Task: estimate the binary-encounter-Bethe (BEB) theory on Hartree-Fock orbitals with an ωB97M-V threshold result for gaseous BH(NHMe)2 (name: bis(methylamino)borane) (remark: not checked against measurements).
Answer: electron-impact ionisation rate coefficient for Maxwellian electrons at kT = 2 eV 3.5e-16 m³/s, electron-impact ionisation rate coefficient for Maxwellian electrons at kT = 3 eV 2.5e-15 m³/s, electron-impact ionisation rate coefficient for Maxwellian electrons at kT = 5 eV 1.5e-14 m³/s and electron-impact ionisation rate coefficient for Maxwellian electrons at kT = 10 eV 8.2e-14 m³/s

Q: What does LDA give for Pca2_1 HfO2:Sn with 6.25% Sn on the cation sublattice and 1.56% uncompensated O vacancies on the O sublattice (zero stress, single Hf30Sn2O63 SQS, lowest-energy unconstrained switching path found, 32 f.u. reversed) (remark: not checked against measurements; the path passes a structure below both polar states; the saddle is unconfirmed; a path that begins at a vacancy wasn't tried)?
A: The ferroelectric switching energy barrier is 63.3 meV per formula unit.

Task: estimate the r2SCAN+rVV10//rev-vdW-DF2 result for CH3CH2CH2C* → CH3CH2CHC* + H* on Mo(110) (remark: not checked against measurements).
Answer: ΔrE for separately adsorbed species -0.26 eV

Q: What does ωB97M-V//ωB97X-D3(BJ) give for the gas-phase dissociation HfF(NMe2)3⁺ → Hf(NMe2)3 + F⁺ (remark: not checked against measurements)?
A: The reaction energy for dissociation at 0 K is 17.24 eV.

Q: What does r2SCAN+rVV10 on rescaled PBEsol geometries give for the solute Mo on the (0001) surface of Ru (space group P63/mmc) (unreconstructed, with the B step (close-packed, with a triangular microfacet), on the vicinal (01-19) surface with terraces 10.5 Å wide on average, between A and B steps in turn, one Mo per 8.1 Å of step, with Mo attached to the step as an adatom)?
A: The local magnetic moment on Mo is 0.0 Bohr magnetons.

Task: estimate the transition-state theory with Eckart tunneling on CCSD(T)//ωB97X-D3(BJ) result for the exchange reaction Pt(CH3)2(CO)2(g) + BH3(g) → PtH(CH3)(CO)2(g) + BH2CH3(g) (remark: not checked against measurements; overstated, as the saddle lies below the reactants; its basis overbinds saddles with such heavy atoms, so the barrier is probably too low).
Answer: log10 of the high-pressure-limit rate constant (cm³ molecule⁻¹ s⁻¹) at 100 °C -15.1, log10 of the high-pressure-limit rate constant (cm³ molecule⁻¹ s⁻¹) at 200 °C -14.8, log10 of the high-pressure-limit rate constant (cm³ molecule⁻¹ s⁻¹) at 300 °C -14.5 and log10 of the high-pressure-limit rate constant (cm³ molecule⁻¹ s⁻¹) at 400 °C -14.3

Q: What does r2SCAN+rVV10 give for the reaction SiMe3(NMe2) → SiMe3* + NMe2* (opening one of the surface's Si-O bonds; SiMe3(NMe2) = (dimethylamino)trimethylsilane) on OCH3-terminated α-cristobalite SiO2(101) (4.9 OCH3/nm²) (cell footprint 1.63 nm²) (remark: not checked against measurements)?
A: The energy of the adsorbed products relative to the separated reactants, with surface annealing is 1.83 eV.

Task: estimate the ωB97X-D3(BJ) result for an intermediate of the gas-phase ligand exchange Al(CH3CH(CH3)O)(CH3)2 + AlH3 → AlH(CH3)2 + AlH2(CH3CH(CH3)O) (2S+1 = 1, both reactant-side and product-side bonds present).
Answer: length of the Al–O bond that is cleaved in the reaction 1.85 Å, Mayer bond order of the reaction's scissile Al–O bond 0.62, length of the Al–H bond that is cleaved in the reaction 1.73 Å, Mayer bond order of the reaction's scissile Al–H bond 0.51, distance between the Al and H atoms that become bonded in the reaction 1.77 Å and Al–H Mayer BO (bond made in the reaction) 0.43

Task: estimate the rev-vdW-DF2//r2SCAN+rVV10 result for the reaction OH(surface) + HF(g) → F(surface) + H2O(g) on rearranged form of amorphous InGaZnO4 with OH, after replacing 0.9 OH per nm² by F (1.16 nm² cell) (remark: not checked against measurements; one patch of a glass that a learned potential made).
Answer: integral reaction energy at this coverage, averaged from zero coverage -0.35 eV

Q: What does r2SCAN+rVV10 give for wurtzite GaN with Mg on 12.5% of the cation sites and Mo on 4.17% of the cation sites (stress-free, one quasi-random Ga40Mg6Mo2N48 cell) (remark: this method missed its lab check)?
A: The high-frequency relative permittivity ε∞ perpendicular to c is 5.77 and the ε∞,∥ is 6.07.

Q: What does HSE06 on r2SCAN geometries give for an O atom (bonded to 1 Ga and 3 Zn at 1.88 to 2.18 Å) in amorphous InGaZnO_x (In/Ga/Zn molar ratio 5/1/6) (melt-quench model no. 1, without defects) (remark: such values missed their lab check; a learned potential made the glass)?
A: The ¹⁷O quadrupole coupling C_Q (eQV_zz/h) is -3.35 MHz.

Task: estimate the r2SCAN-D4//ωB97X-D3(BJ) result for gaseous PtS (name: platinum monosulfide) (remark: not checked against measurements).
Answer: first vertical ionization energy 9.45 eV and adiabatic ionization energy (AIE) 9.45 eV

Q: What does rev-vdW-DF2 give for Sc(cyclo[CCHCHCHCH])Cp2 adsorbed on Al/Sc-terminated Al3Sc(111) (remark: the surface itself rearranges)?
A: The q_ads (Bader) is -1.25 e, the change in work function due to adsorption of one adsorbate per 2.03 nm² is -0.58 eV and the maximum harmonic vibrational wavenumber of the adsorbate is 3144 cm-1.

Q: What does ωB97M-V/SMD//B3LYP-D4 with no outer waters give for the aqueous conversion of [Bi(C5H7O2)(H2O)6]²⁺ (square antiprismatic, singlet, ligand bound by 2 carbonyl O) to [Bi(C5H7O2)(H2O)5]²⁺ (pentagonal bipyramidal, singlet, ligand bound by 2 carbonyl O) (balanced by liquid water; ligand, in any protonation state: acetylacetonate) (remark: not checked against measurements)?
A: The change in standard Gibbs free energy at 25 °C is -3.7 kJ/mol.

Q: What does binary-encounter-Bethe (BEB) theory on Hartree-Fock orbitals with an ωB97M-V threshold give for gaseous AsCl3 (name: arsenic trichloride) (remark: not checked against measurements)?
A: The total EI cross section (100 eV) is 11.8 Å², the total EI cross section (200 eV) is 9.05 Å², the total EI cross section (500 eV) is 5.16 Å² and the total EI cross section (1000 eV) is 3.08 Å².

Q: What does r2SCAN+rVV10//rev-vdW-DF2 give for the reaction 3 Al(CH3CH(CH2)CH3)3(g) + Cu(P(CH3)3)Cp(g) → CuAl2(s) + Al(CH3CH(CH2)CH3)2Cp(g) + 7 CH3C(CH2)CH3(g) + P(CH3)3(g) + 7/2 H2(g) (remark: this method missed its lab check, putting depositions too far uphill)?
A: The ΔE_rxn (electronic) is 4.32 eV, the ΔrG at 200 °C, pi = 1 bar for every gas is -2.61 eV, the ΔrG at 300 °C, pi = 1 bar for every gas is -3.83 eV and the ΔrG at 400 °C, pi = 1 bar for every gas is -5.06 eV.

Task: estimate the harmonic transition-state theory on RPBE//rev-vdW-DF2 result for CHCHCHCHCHO* → CCHCHCHCHO* + H* on Ni(111).
Answer: log10(kf/s⁻¹) at 200 °C 8.0, log10(kf/s⁻¹) at 300 °C 9.0, log10(kf/s⁻¹) at 400 °C 9.7 and log10 of the reverse rate constant in s⁻¹ at 300 °C, per site at unit coverages 8.7

Task: estimate the scalar-relativistic r2SCAN result for a free pair of neutral calcium and molybdenum atoms (lowest state found, impact parameter b = 0, vs. Ecm) (remark: not checked against measurements).
Answer: closest-approach distance at 1 eV 2.108 Å, closest-approach distance at 3 eV 1.824 Å, closest-approach distance at 10 eV 1.555 Å, closest-approach distance at 30 eV 1.319 Å, closest-approach distance at 100 eV 1.041 Å and closest-approach distance at 300 eV 0.807 Å

Task: estimate the r2SCAN+rVV10 result for the reaction Si-C + H2O → Si-OH + H-C of one molecule with one Si-C bond in amorphous SiBCN (hydrogen content 8 at.%, cell composition Si28B24N54C8H10) (at one 1.82 Å bond picked for a low transition state, with the attacked Si bonded to 3 N and 1 C, and the leaving C to 1 B and 2 Si at angles of 106° and 133° to the bond, before the molecule comes) (remark: the glass is a bond-switching model).
Answer: Bader charge on the attacked Si atom 3.04 e and AIM charge on the departing carbon atom -2.58 e

Task: estimate the HSE06 result for Sb(N) in β-silicon nitride (3-fold Si-coordinated N site, mean distance 1.74 Å, total magnetic moment 0 μB for q = 0 and 1 μB for q = -1) (remark: it has rearranged away from the named sites; one charge is never the lowest (negative U)).
Answer: trap level Et − Ev (0/-) 4.91 eV and trap depth Ec − Et (0/-) 0.86 eV

Q: What does HSE06 on r2SCAN geometries give for a Zn atom (neighbours O at 1.97, 2.02 and 2.03 Å; nearest metal Zn at 2.79 Å; 1.73 Å from the defect) with the most spin in its sphere at an O vacancy (charge +1; the missing O was bonded to 1 In and 2 Zn; nearest metals Zn at 1.7 Å, Zn at 2.0 Å, In at 2.4 Å, In at 3.4 Å and Zn at 3.6 Å) in amorphous indium zinc oxide with an atomic In:Zn ratio of 1:1 (remark: a learned potential made the glass; the structure isn't a minimum in HSE06; it may ionize in a larger cell; this form is never the stable one in HSE06)?
A: The s-orbital spin population in the atom's PAW sphere is 0.090 electrons, the p spin population ρp inside the atom's PAW sphere is 0.064 electrons and the d component of the site-projected spin magnetisation (PAW sphere) is -0.003 electrons.

Task: estimate the CCSD(T)//ωB97X-D3(BJ) result for dissociative electron capture by gaseous NO3 to give NO2 + O⁻ (parent molecule: the neutral radical of the nitrato ligand) (remark: not checked against measurements).
Answer: 0 K thermochemical threshold energy 0.58 eV

Task: estimate the r2SCAN result for Ba on Hf's site next to N on O's site in monoclinic HfO2 (space group P21/c) (charge +3, at a 3-fold site of O, C1 symmetry, atom: the defect's N, with 2 O, 2 Hf and 1 Ba as neighbours).
Answer: maximum eigenvalue of the atom's 3×3 on-site Hessian block (all other atoms frozen) 62.6 eV/Å², intermediate principal value of the onsite force-constant tensor Φii (all other atoms clamped) 45.0 eV/Å² and on-site force constant along the softest direction (all other atoms fixed) 9.84 eV/Å²

Task: estimate the HSE06 on r2SCAN+rVV10 geometries result for ZB Al0.67Sc0.33N containing 2.08% magnesium and 2.08% titanium (cation basis) (σ = 0, single SQS configuration, Al30Sc16TiMgN48) (remark: not checked against measurements).
Answer: relative energy (wurtzite phase = 0) 115.4 meV per formula unit

Q: What does HSE06 (relaxed in HSE06) give for interstitial hydrogen in amorphous indium gallium oxide (In:Ga = 3:1) (simulation cell of 180 atoms, sample ID 6, Fermi level at the conduction band bottom, energies vs. ½H2) (remark: a learned potential made the glass; not checked against measurements; includes a lasting rearrangement of the glass)?
A: The E_form at the most stable site (OH beside 2 trapped e⁻, q = -1) is 0.32 eV.

Q: What does RPBE give for P substituting for Co at the coincidence interface of Si-terminated CoSi2(111) with Ta-terminated WC-type TaN(0001) (one impurity atom per 0.86 nm², near-coincidence match of 7:12 surface cells, in-plane rotation 10.9°, misfit accommodated by straining TaN -2.2% and -2.2%) (remark: the same calculation in r2SCAN missed its lab check; an idealized interface, with no sites tried inside the TaN; the conductor would break within itself first)?
A: The Rice-Wang change in work of separation per solute atom, solute on the CoSi2 fracture surface (negative if embrittling) is -1.16 eV.

Q: What does r2SCAN give for cobalt substituted for silicon at the coincidence interface between silicon-terminated CoSi2(111) and ruthenium (0001) (one antisite atom in 0.86 nm², cells matched 7:13 at the surfaces, in-plane twist 5.2°, Ru strains 2% and 2%) (remark: this method missed its lab check; an idealized interface, with no sites tried inside the Ru; the conductor would break within itself first)?
A: The Rice–Wang ΔW per antisite atom segregated to the CoSi2 fracture surface (negative if embrittling) is -0.78 eV and the ΔW_sep per area (antisite on the CoSi2 fracture surface) is -0.15 J/m2.

Task: estimate the ωB97M-V//ωB97X-D3(BJ) result for the capture of a free electron by vapor-phase Mo(C6H6)(CO) with dissociation to Mo(C6H6)⁻ + CO (remark: not checked against measurements).
Answer: 0 K thermochemical threshold energy 1.45 eV

Task: estimate the LAK on r2SCAN geometries result for a Zn atom (bonded to 4 O; 3.62 Å from the defect) at an O vacancy holding one H (charge -1; as H on metal; the missing O was bonded to 2 Ga and 1 Zn; nearest metals Ga at 1.6 Å, Ga at 1.7 Å, Zn at 2.1 Å, Zn at 2.6 Å and Zn at 3.5 Å) in amorphous gallium zinc oxide with an atomic Ga:Zn ratio of 1:2 (remark: such values missed their lab check; a learned potential made the glass; metals trap two of the electrons, and in HSE06 such forms are almost never as stable as charge +1).
Answer: ⁶⁷Zn quadrupolar coupling constant C_Q 31.5 MHz

Task: estimate the PBEsol result for the Σ9 (114)[1-10] symmetric tilt grain boundary in rock-salt TiN (remark: not checked against measurements).
Answer: σGB (grain boundary energy) 2.729 J/m2

Q: What does PBEsol on r2SCAN geometries give for the extrinsic-type stacking fault on the (111) plane of silicon carbide (space group F-43m, cubic) (remark: not checked against measurements)?
A: The planar fault energy is -23.4 mJ/m².

Q: What does HSE06 give for B on Ge's site next to a vacancy of Si in zinc-blende SiGe (space group F-43m) (an ordered alloy, charge -1, spin 1, about C3v symmetry, nucleus: Si with 4 Ge at 2.40 to 2.42 Å, 2.42 Å from the atom with the most spin, mean of 3 alike) (remark: the ground state is unsure; the isotropic part lacks core polarization)?
A: The eigenvalue of A(²⁹Si) closest to zero is -1.69 MHz, the intermediate-magnitude principal value of the ²⁹Si hyperfine tensor is -2.62 MHz and the largest-magnitude principal component of A(²⁹Si) is -5.64 MHz.